DFT results

We ran DFT-r2SCAN on Ti3CO2 (space group Fddd) and found that its interband imaginary permittivity ε″ at 3 eV is 3.8 and its interband imaginary permittivity ε″ at 5 eV is 5.2.

When Au3GeBi2 (space group Imm2, no. 44) is calculated with DFT-r2SCAN, the interband imaginary permittivity ε″ at 0.5 eV is 97, the interband imaginary permittivity ε″ at 0.75 eV is 79, the interband imaginary permittivity ε″ at 1 eV is 55, the interband imaginary permittivity ε″ at 1.25 eV is 57, the interband imaginary permittivity ε″ at 1.5 eV is 42 and the interband imaginary permittivity ε″ at 2 eV is 26.

When Rh5Sr2Ge4 (space group Fmmm, no. 69) is calculated with DFT-r2SCAN, the K0 is 115 GPa.

When RhCr2C (space group R3m, no. 160) is calculated with DFT-r2SCAN, the interband imaginary permittivity ε″ at 0.5 eV is 120, the interband imaginary permittivity ε″ at 0.75 eV is 79, the interband imaginary permittivity ε″ at 1 eV is 62, the interband imaginary permittivity ε″ at 1.25 eV is 53, the interband imaginary permittivity ε″ at 1.5 eV is 50 and the interband imaginary permittivity ε″ at 2 eV is 33.

We ran r2SCAN+rVV10 on BiRhBaSb (space group Cmcm, no. 63) and found that its Bi-site Vzz is -33.0 ×10²¹ V/m², its quadrupole asymmetry parameter for bismuth is 0.28, its Bi quadrupolar coupling constant CQ (absolute value) is 337 MHz, its max. NQR freq. (Bi) is 55.8 MHz, its Sb-site Vzz is 31.1 ×10²¹ V/m² and its quadrupole asymmetry parameter for antimony is 0.58.

We ran r2SCAN+U on Sr3LaCo4O12 (space group Pm) and found that its density-of-states mass of conduction electrons is 13 m₀, its conduction band effective density of states Nc at 300 K is 1.2e+21 cm⁻³, its E(next same-spin CB) − E(lowest CB) is 0.03 eV, its hole mass is 5.2 m₀, its mdh* is 4.8 m₀ and its effective density of states for holes at T = 300 K is 2.7e+20 cm⁻³.

When ScNiCsBr6 (space group P312, no. 149) is calculated with r2SCAN+U+rVV10, the total magnetic moment per atom is 0.22 Bohr magnetons per atom.

We ran DFT-r2SCAN on Ir-193 Mossbauer data on Ir2ZrSc2 (space group P-3m1, no. 164) and found that its Ir IS vs. Ir metal is 2.27 mm/s.

We ran DFT-HSE06 on CoPTe (space group Pca2_1, no. 29) and found that its calculated direct band gap is 1.30 eV, its calculated band gap including spin-orbit coupling is 1.01 eV and its calculated SOC-corrected minimum direct gap is 1.18 eV.

We ran r2SCAN+rVV10 on TlGdSiSe4 (space group P21) and found that its nearest-neighbour Si–Se distance is 2.25 Å, its nearest-neighbour Gd–Se distance is 2.92 Å and its nearest-neighbour Tl–Se distance is 3.28 Å.

We ran DFT-r2SCAN on the 193Ir Mössbauer spectrum of Zr6IrGa2 (space group P-62m) and found that its Ir IS vs. Ir metal is 2.71 mm/s.

When In2HgMg3Gd3 (space group P-62m, no. 189) is calculated with DFT-r2SCAN, the N_5d(EF) of Gd in states/(eV·Gd atom) is 0.61, the N_4f(EF) of Gd in states/(eV·Gd atom) is 0.037, the N_5d(EF) of Hg in states/(eV·Hg atom) is 0.008, the N_5s(EF) of In in states/(eV·In atom) is 0.007 and the N_5p(EF) of In in states/(eV·In atom) is 0.50.

We ran DFT-r2SCAN on Zn5Pt4Sr2 (space group Fmmm, no. 69) and found that its density of states at the Fermi energy including spin-orbit interaction is 0.22 per eV per atom.

When LaMgCoGa2 (space group P4/mmm) is calculated with DFT-r2SCAN, the number of electrons in occupied 5d states per La atom is 2.6, the occupied La 5d band centre relative to EF is -2.14 eV, the number of electrons in occupied 4f states per La atom is 0.1, the occupied La 4f band centre relative to EF is -1.56 eV, the number of electrons in occupied 3d states per Co atom is 8.1 and the occupied Co 3d band centre relative to EF is -2.14 eV.

When Pt2Pd3Mn (space group Cmmm, no. 65) is calculated with DFT-r2SCAN, the density of states at the Fermi energy including spin-orbit interaction is 0.92 per eV per atom.

When Al2InN3 (space group Cmc2_1, no. 36) is calculated with DFT-r2SCAN, the Al quadrupolar coupling constant CQ (absolute value) is 1.00 MHz and the max. NQR freq. (Al) is 0.291 MHz.